Calculations on MgIn₂Se₂Te₂ in P1 with r2SCAN yield a theoretical band gap of 1.59 eV.